DFT results

Compound	Space group	Case	Functional	Remark	Result
InGaAl2N4	Amm2	neutral In vacancy, 32-atom cell	B3LYP	-	computed electronic gap between occupied and empty levels 1.165 eV; total spin moment m$_{s}$ of the cell 3 Bohr magnetons; highest spin moment of any atom 0.544 Bohr magnetons
AgCu$_{5}$ (010)	Amm2	3.9 Å film	PBEsol	-	computed E$_{gap}$ 0.00 eV
Ti$_{2}$TaMn (110)	P4/mmm	12.6 Å film	rev-vdW-DF2	doubtful: it includes the strain energy of another functional's geometry	surface energy γ 2.39 J m-2
niobium(II) sulfide (NbS)	P$\bar{3}$m1	silver atom occupying a niobium lattice site ($\mathrm{Ag_{Nb}}$), 1 in 18	r2SCAN	-	cell parameter a 3.335 Å; c 6.608 Å; average of the 6 shortest interatomic distances from the doping site 2.629 Å; volume change per atom 1.941 %
L10 AuCu	P4/mmm	Cr substituting for Au, 1 in 16	optPBE-vdW	-	electronic DOS in a window of about ±0.4 eV centered on the Fermi energy 0.300 states/eV per atom; spin polarization near E$_{F}$ -3.81 %; highest spin moment of any atom 3.358 Bohr magnetons
orthorhombic copper germanium selenide	-	sulfur atom occupying a selenium lattice site ($\mathrm{S_{Se}}$) (next to 3 Cu and 1 Ge), 1 in 15	SG4	doubtful: it includes the strain energy of another functional's geometry	energy of substitution -0.22 eV
V$_{5}$Mo$_{7}$ (100)	C2/m	12.9 Å film	r2SCAN	-	average nearest-neighbour interatomic distance 2.605 Å; separation of the film's two opposite outermost atomic planes 10.81 Å; shortest interatomic contact 2.540 Å
SnGe$_{3}$Se$_{4}$S$_{4}$	P1	-	r2SCAN+D3(BJ)	-	hole eff. mass (directional harmonic avg.) 0.566 mₑ; formation energy referenced to the Pc phases of GeSeS and SnSeS 1.386 meV per atom
WPtAu	P4/nmm	(100) surface, 6.9 Å film	PET-OMat-S (machine-learned potential)	-	surface energy γ 2.00 J m-2
Na2MnGeO4	Pc	neutral Ge vacancy, 32-atom cell	HSE06	-	computed largest gap near E$_{F}$ 2.885 eV; computed electronic gap between occupied and empty levels 2.885 eV; total spin moment m$_{s}$ of the cell 16 Bohr magnetons; highest spin moment of any atom 3.277 Bohr magnetons
Ni5Cu3In4	P3m1	Pb substituting for In (next to 3 Cu, 3 In and 8 Ni), 1 in 12	r2SCAN	-	electronic DOS in a window of about ±0.4 eV centered on the Fermi energy 0.540 states/eV per atom
InGaN$_{2}$ (100)	Pmc2$_{1}$	8.3 Å film	BEEF-vdW	doubtful: it includes the strain energy of another functional's geometry	surface energy γ 1.48 J m-2
SbGaSe$_{2}$Te	-	bromine atom occupying a selenium lattice site ($\mathrm{Br_{Se}}$) (2-fold site) in a sheet, 1 in 8	PBEsol	-	energy of substitution -0.37 eV
PtSSe	-	bromine atom occupying a selenium lattice site ($\mathrm{Br_{Se}}$) in a sheet, 1 in 12	r2SCAN	-	energy of substitution 1.04 eV
ScAlO3 perovskite	Pnma	La substituting for Sc, 1 in 8	LDA	doubtful: it includes the strain energy of another functional's geometry	energy of substitution 1.26 eV
wolframite-type scandium orthotantalate (110)	-	3.7 Å film	HSE06	-	surface energy γ 1.13 J m-2
BaGa$_{2}$Ge$_{2}$ (11$\bar{2}$0)	P$\bar{3}$m1	10.8 Å film	TM	-	WF 3.20 eV
WSi$_{4}$C$_{5}$	R3m	gallium atom occupying a silicon lattice site ($\mathrm{Ga_{Si}}$) (site 4 of 4), 1 in 16	r2SCAN	doubtful: the cells may differ in a second way, such as a distortion that only some of them made, so their differences needn't come from the stated change	energy of substitution 1.63 eV
IrPt$_{2}$Ni$_{3}$Al$_{6}$	P4mm	neutral vacant nickel site ($\mathrm{Va_{Ni}}$) (next to 8 Al), 48-atom cell	PBEsol	-	electronic DOS in a window of about ±0.4 eV centered on the Fermi energy 0.373 states/eV per atom
sodium lithium carbonate (NaLiCO$_{3}$)	P$\bar{6}$2m	nitrogen atom occupying an oxygen lattice site ($\mathrm{N_{O}}$) (5-fold site), 1 in 18	PBEsol	-	energy of substitution 4.42 eV
KScTi$_{2}$O$_{6}$	C2/c	calcium atom occupying a scandium lattice site ($\mathrm{Ca_{Sc}}$), 1 in 4	r2SCAN	-	cell parameter a 9.301 Å; unit cell dimension b 11.62 Å; c 6.506 Å; average of the 4 shortest interatomic distances from the doping site 2.221 Å; volume change per atom 1.291 %
Al$_{6}$P$_{2}$As$_{3}$Sb	P3m1	neutral vacant aluminum site ($\mathrm{Va_{Al}}$) (site 5 of 6), 48-atom cell, from the pure elements	PBEsol	doubtful	formation energy 3.07 eV
WRu$_{4}$	I4/m	-	RPA@r2SCAN	-	E$_{f}$ 0.06 eV per atom
La$_{2}$Ir$_{2}$Cu	C2/m	-	HSE06	-	electronic DOS in a window of about ±0.4 eV centered on the Fermi energy 0.454 states/eV per atom
Pb$_{2}$STe	R$\bar{3}$m	neutral lead antisite on the tellurium site ($\mathrm{Pb_{Te}}$), 32-atom cell, from the pure elements	MACE-MPA-0 (machine-learned potential)	-	formation energy 1.91 eV
BaAuSn$_{3}$ (100)	I4mm	5.0 Å film	r2SCAN+SOC	-	WF 4.01 eV
MgTi$_{2}$Ga$_{2}$ (100)	P4/mbm	6.9 Å film	r2SCAN-L	-	WF 3.71 eV
IrCoZn$_{6}$	Pmm2	neutral vacant zinc site ($\mathrm{Va_{Zn}}$) (site 1 of 4), 32-atom cell	r2SCAN	-	average outward displacement of the defect's nearest neighbors -0.046 Å; largest host-atom relaxation distance 0.149 Å
Ti2Pt	-	(100) film, about 8 Å thick, with Ag for the outermost Pt	HSE06	-	WF 3.66 eV
PtPS (001)	P2$_{1}$3	8.7 Å film	LDA	-	electronic DOS in a window of about ±0.2 eV centered on the Fermi energy 0.342 states/eV per atom
Ag2AsS3	Imm2	(010) surface, 22.8 Å film	r2SCAN+D3(BJ)-ATM	-	electronic DOS in a window of about ±0.2 eV centered on the Fermi energy 0.362 states/eV per atom
Ca3VN3	Cmcm	(001) surface, 10.0 Å film	r2SCAN+D3(BJ)	-	computed E$_{gap}$ 0.68 eV